DFT results

We ran GGA-PBE on LaMnFeIr2As12 [P-1] and found that its mean distance from Fe to its 6 nearest neighbours is 2.373 Å.